In-Ga-O in the amorphous phase (In:Ga at. ratio 3:1), Ga atom (bonded to 5 O; 3.02 Å from the defect) at interstitial H (charge -1; as H on metal; nearest metals In at 1.8 Å, In at 1.9 Å, Ga at 2.8 Å, Ga at 3.0 Å and Ga at 3.7 Å) | LAK on r²SCAN geometries (remark: such values missed their lab check; a learned potential made the glass; usually not the lowest form at this charge) | quadrupole coupling C_Q of ⁷¹Ga: 10.9 MHz
low-density non-crystalline InGaZnO4 (mass density 4.75 g/cm³), Ga atom (bonded to 4 O; 3.39 Å from the defect) at an O vacancy holding one H (charge -1; as H on metal; the missing O was bonded to 1 Ga and 2 Zn; nearest metals Ga at 1.8 Å, Zn at 2.3 Å, Zn at 2.7 Å, In at 3.1 Å and Ga at 3.8 Å) | HSE06 on r²SCAN geometries (remark: such values missed their lab check; a learned potential made the glass; metals trap two of the electrons, and in HSE06 such forms are almost never as stable as charge +1) | quadrupole coupling C_Q of ⁷¹Ga: -25.9 MHz
the reaction BH2Cl* → BH2* + Cl* on Cu(111) | harmonic transition-state theory on RPBE//rev-vdW-DF2 | log10 of the forward rate constant in s⁻¹ (200 °C): 9.1 | log10 of the forward rate constant in s⁻¹ (300 °C): 9.7 | log10 of the forward rate constant in s⁻¹ (400 °C): 10.2 | log10 of the backward rate constant in s⁻¹ (300 °C, per site at unit coverages): 10.5 | log10 of the reaction probability per collision from the gas (300 °C): -5.0
amorphous Ga-Zn oxide (Ga:Zn = 1:2), Zn atom (bonded to 4 O; 3.27 Å from the defect) at an O vacancy holding one H (charge +1; as H on metal; the missing O was bonded to 2 Ga and 1 Zn; nearest metals Ga at 1.7 Å, Zn at 2.9 Å, Ga at 3.0 Å, Zn at 3.4 Å and Zn at 3.4 Å) | LAK on r²SCAN geometries (remark: such values missed their lab check; a learned potential made the glass) | quadrupole coupling C_Q of ⁶⁷Zn: 17.8 MHz
GaAs, potassium-for-gallium substitution | HSE06 hybrid DFT | distance from the K atom to its nearest neighbour, As (charge 0): 2.85 Å | displacement of the K atom from the lattice site (charge 0): 1.32 Å | distance from the K atom to its nearest neighbour, As (charge -1): 2.78 Å | displacement of the K atom from the lattice site (charge -1): 1.20 Å | distance from the K atom to its nearest neighbour, As (charge -2): 2.81 Å | displacement of the K atom from the lattice site (charge -2): 1.09 Å
rutile TiO2 with 2 Al for Ti and 2 F for O in 8 formula units, lowest arrangement found, stress-free, space group Cm, the ideal rutile cell's axes a ≤ b, single domain at 0 K and fixed strain | DFT-LDA (remark: the same calculation in r2SCAN+rVV10 missed its lab check; undoped rutile TiO2 comes out much too soft) | mean static permittivity: 51.7 | static permittivity along a: 43.8 | static permittivity along b: 43.8 | static permittivity along c: 67.4
amorphous SiO2 surface with an OH density of 4.1 nm⁻², MoO2Br2 adsorbed on a full inhibitor layer of bis(dimethylamino)dimethylsilane (bound by SiMe2(NMe2)2 + H* → SiC4H12N* + C2H7N; 2.1 per nm²), less one molecule per cell,, A = 1.45 nm², P = 10 Pa | transition-state theory on HSE06-D3(BJ)//r²SCAN+rVV10 (remark: not checked against measurements; one patch of a glass that a learned potential made; the reference layer relaxed to a lower form; the slab has a lower form; with estimated vibrations) | log10 of the equilibrium fractional coverage by the intact molecule, ignoring reactions (400 °C): -7.9
3C-SiC (F-43m), Se on C's site, charge +1, 1 unpaired electron, no free-carrier scattering | r²SCAN + T-matrix and Boltzmann transport (remark: this method missed its lab check on dopants that give free carriers; the defect's scattering is probably a little low; leaves out scattering by the defect's spin or reorientation; may not be converged in the phonon mesh; sensitive to a small gap between the defect's levels) | threshold defect concentration (lowering the lattice thermal conductivity at 300 K by 10%): 2.5e+18 cm⁻³ | threshold defect concentration (lowering the lattice thermal conductivity at 300 K by 50%): 6.4e+19 cm⁻³
surface-hydroxylated m-HfO2(-111) (2.3 OH_t and 2.3 OH_br per nm²), C atom (bonded to H, C and S; one of 2 alike) of intact adsorbed thiophene, surface coverage 0.76 nm⁻² | HSE06 ΔSCF on r²SCAN+rVV10 geometries (remark: not checked against measurements) | core-level C 1s binding-energy shift (relative to C bonded to H, C and S in gaseous thiophene): -0.63 eV
PtSi (Pnma, orthorhombic), freestanding [010]-oriented nanowire, 1.03 nm in diameter,, Pt10Si10 per period, 20 atoms in total | PBEsol on rescaled r²SCAN geometries (remark: not checked against measurements) | excess energy over the bulk crystal (0 K): 0.687 eV/atom | excess energy per nominal surface area (0 K): 1.90 J/m²
neutral I atom interacting with a neutral W atom in vacuum, head-on impact, CM-frame energies, lowest electronic state obtained | scalar-relativistic CCSD(T) (remark: not checked against measurements; lacks spin-orbit coupling, which matters here) | distance of closest approach (at 1 eV): 2.042 Å | distance of closest approach (at 3 eV): 1.960 Å | distance of closest approach (at 10 eV): 1.787 Å | distance of closest approach (at 30 eV): 1.564 Å | distance of closest approach (at 100 eV): 1.273 Å
monoclinic Ga2O3, complex formed by a chlorine-for-oxygen substitution and a lithium-for-gallium substitution, most favourable atomic arrangement for each defect charge | DD-r²SCAN (remark: the supercell may bias an open shell's anisotropy; not checked against measurements) | slope of the formation energy with tensile biaxial strain in the (001) plane (charge 0): -162 meV/% | slope of the formation energy with tensile strain under uniaxial stress along [100] (charge 0): -46 meV/%
clean α-Al2O3(0001), F atom (bonded to Mo; F-Mo 1.83 Å; one of 3 alike) of intact adsorbed MoF6, surface coverage 0.73 nm⁻² | HSE06 ΔSCF on r²SCAN+rVV10 geometries (remark: its lab check passed, but had no case like this; partly dissociated, with a bond stretched by over 18%; at best metastable, as a reacted form is lower; a bond of the surface opens; less sure, as electrons probably drifted into a level that the hole pulls down) | core-level F 1s binding energy (from the vacuum level of the adsorbate-free surface, calibrated to one measured line): 690.68 eV
GaN, cadmium-for-gallium substitution, spin magnetic moments of 1 and 0 μB in charge states 0 and -1, respectively | HSE06 hybrid DFT (remark: such barriers missed their lab check, and real ones can be far lower) | classical capture barrier from the configuration-coordinate curves (electron capture at charge 0): 2.02 eV
Si(111) with one F bonded to every outermost Si atom, etch step (*Si)SiF3 + *Si-F → *Si + *Si + SiF4(g) (SiF4 leaving, with a neighbour's F; once the site has reacted with 2 F2), simulation cell with a 1.15 nm² cross-section parallel to the surface | rev-vdW-DF2//r²SCAN+rVV10 (remark: r2SCAN+rVV10 missed its lab check on barriers; an adsorbed atom starts beneath the surface) | activation barrier: 0.91 eV | reverse barrier (from the adsorbed products): 1.45 eV
beta-Si3N4 (P6_3/m, hexagonal), rhodium-for-silicon substitution, spin magnetic moments of 0 and 1 μB in charge states +1 and 0, respectively | DD-r²SCAN (remark: such values missed their lab check) | relaxation energy (charge +1, from the geometry of charge 0): 0.71 eV | Huang Rhys factor (charge +1, from the geometry of charge 0): 13 | effective phonon energy (charge +1, along the +1/0 configuration coordinate): 42 meV | relaxation energy (charge 0, from the geometry of charge +1): 0.76 eV | Huang Rhys factor (charge 0, from the geometry of charge +1): 14 | effective phonon energy (charge 0, along the +1/0 configuration coordinate): 45 meV
fluorinated wurtzite ZnO(10-10), with 11.9 F per nm², reaction Zn* + 2 F* + 2 SiH4(g) → Zn vacancy + ZnH2(g) + 2 SiH3F(g) at a top Zn atom (originally bonded to 4 F and 1 O), 1.34 nm² cell | RPBE//r²SCAN+rVV10 (remark: r2SCAN+rVV10 missed its lab check on which materials etch; the surface is metastable, as it has a lower form) | overall reaction energy per atom removed: 0.33 eV
amorphous HfO2 on amorphous InGa3Zn2O8, O atom (bonded to 1 Zn at 2.06 Å and 3 Hf at 2.15 to 2.20 Å; 4.7 Å from the defect's centre; 2.6 Å into the amorphous HfO2 from the interface) at an O vacancy (charge +2; 5.8 Å into the amorphous HfO2 from the interface) in a stack | PBEsol ΔSCF on HSE06 geometries (remark: atoms' shifts narrowly missed their lab check; one small model of the interface; includes this model's interface dipole) | core-level O 1s binding-energy shift (relative to the mean line inside the amorphous InGa3Zn2O8 without the defect): 0.19 eV | initial-state part of the O 1s shift (relative to the mean line inside the amorphous InGa3Zn2O8 without the defect): 0.18 eV | final-state (screening) part of the O 1s shift (relative to the mean line inside the amorphous InGa3Zn2O8 without the defect): 0.01 eV
D8m Mo5Si3, r2SCAN-relaxed structure | r²SCAN + Boltzmann transport with a constant mean free path (remark: this method missed its lab check; the bands' parts of the mean Hall coefficient nearly cancel, so unequal scattering could change even its sign) | ordinary weak-field Hall coefficient at 295 K (negative if electron-like) (field along a): -2.77 ×10⁻¹⁰ m³/C | ordinary weak-field Hall coefficient at 295 K (negative if electron-like) (field along c): 0.867 ×10⁻¹⁰ m³/C | ordinary weak-field Hall coefficient at 295 K (negative if electron-like) (averaged over directions): -1.56 ×10⁻¹⁰ m³/C
gaseous RuF5, name: ruthenium pentafluoride | r²SCAN-D4//ωB97X-D3(BJ) (remark: not checked against measurements; a ground state's spin is unsure) | adiabatic electron affinity: 4.23 eV | anion vertical detachment energy: 4.74 eV
WC (P-6m2, hexagonal), molybdenum diffusion via vacancies, occupying the W lattice site, associated with a missing W atom | r2SCAN meta-GGA (remark: not checked against measurements) | solute-vacancy binding energy (positive if they attract): 0.06 eV
CHNH2(ads) → CNH2(ads) + H(ads) on ε-TaN(10-11) (N termination) | r²SCAN+rVV10//rev-vdW-DF2 (remark: not checked against measurements) | reaction energy (each species adsorbed separately): -0.35 eV
free-standing (101) slab of nonpolar orthorhombic (Pbcn) Hf0.5Zr0.5O2 with 7 cation layers, hkl relative to a 4.9 Å × 5.7 Å × 5.2 Å cell, alternating Hf and Zr cation planes, unpassivated | r²SCAN+rVV10 (remark: this method missed its lab check) | change from the bulk in the spacing between cation layers 1 and 2 (counted from the surface, mean of both faces): -30.7 % | change from the bulk in the spacing between cation layers 2 and 3 (counted from the surface, mean of both faces): 14.9 % | change from the bulk in the spacing between cation layers 3 and 4 (counted from the surface, mean of both faces): -3.0 %
bare Mo(110) surface, reaction PhPO3H2 → C6H6O3P* + H* (by O-H scission; PhPO3H2 = phenylphosphonic acid), cell footprint 1.12 nm² | r²SCAN+rVV10 (remark: this method missed its lab check on barriers) | activation barrier (from the adsorbed state): 0.13 eV | transition-state energy (relative to the separated reactants): -4.13 eV
zinc-blende BP, hafnium-for-boron substitution, charge state +1, off-center Hf, free-carrier scattering neglected, defect concentration 1×10²⁰ cm⁻³ | PBEsol (partly with r²SCAN force constants) + T-matrix and Boltzmann transport (remark: the same calculation in r2SCAN missed its lab check on dopants that give free carriers; from a small supercell, whose images affect the defect strongly) | mean phonon-defect scattering rate (1.5 THz): 2.1 ns⁻¹ | mean phonon-defect scattering rate (2 THz): 12 ns⁻¹ | mean phonon-defect scattering rate (3 THz): 790 ns⁻¹ | mean phonon-defect scattering rate (4 THz): 110 ns⁻¹ | mean phonon-defect scattering rate (6 THz): 150 ns⁻¹ | mean phonon-defect scattering rate (8 THz): 160 ns⁻¹
O-vacancy defect in a-In-Ga-Zn-O of metal composition In:Ga:Zn = 1:3:6 (atomic), simulation cell of 154 atoms, sample ID 4 | HSE06 + transition-state theory with r²SCAN prefactors (remark: a learned potential made the glass; not checked against measurements; corrected for the glass's own relaxation) | log10 of the defect's diffusivity in cm²/s (charge +2, at 100 °C): -16.5 | log10 of the defect's diffusivity in cm²/s (charge +2, at 200 °C): -13.3 | log10 of the defect's diffusivity in cm²/s (charge +2, at 300 °C): -11.2 | log10 of the defect's diffusivity in cm²/s (charge +2, at 400 °C): -9.6
gas-phase EI fragmentation pathway FeCl(CO)3 + e⁻ → Fe(CO)3 + Cl⁺ + 2e⁻ | r²SCAN-D4//ωB97X-D3(BJ) (remark: not checked against measurements; a ground state's spin is unsure) | thermochemical threshold energy at 0 K: 16.48 eV
CCHCHCCHCHC + O → CCHCHCCHCC + OH reaction with all species adsorbed on Rh(211) | RPBE//rev-vdW-DF2 (remark: not checked against measurements) | reaction energy (each species adsorbed separately): 0.63 eV
interstitial H near the a-HfO2/a-In3GaZn2O8 interface, within amorphous In3GaZn2O8, 6.3 Å off interface 1, attached to 1 O in charge state q = +1, to 2 In in charge state q = -1, electron chemical potential at the VBM of a-In3GaZn2O8, H2 molecules as reference | HISS (remark: one site in one model; not checked against measurements) | formation energy (charge +1): -3.52 eV | formation energy (charge 0): 2.36 eV
gaseous AlCl3(C2H4), name: trichloro(ethylene)aluminium | ωB97M-V without VV10//ωB97X-D3(BJ) (remark: not checked against measurements) | mean static electronic polarizability: 13.3 Å³
Nb-site Ag in amorphous NbN, averaged over sites | RPBE on r²SCAN geometries (remark: not checked against measurements; a learned potential made the glass; only 1 site gave a value; sites were chosen for an easy hop of the host's atom) | barrier to hop into a neighbouring Nb vacancy: 1.08 eV | activation energy of the vacancy hop relative to Nb's own (barrier difference less binding): -0.11 eV
substitutional Y on the Hf site with a paired O vacancy at the 180° domain boundary on the (100) plane in polar Pca2₁ Hf0.5Zr0.5O2, tetragonal distortion pattern reversed, polar layers aligned, cation layers alternating along c, charge state +1, defect pair at (0, 0, 0) and (0.25, -0.25, 0.25) in the nonpolar parent cell, 3-fold coordinated O site, wall area 51 Å² per pair | LDA on r²SCAN+rVV10 geometries (remark: not checked against measurements; the wall slides freely from some places; uncorrected for its images' field, which can attract the wall) | binding energy to the wall (positive if they attract): 1.168 eV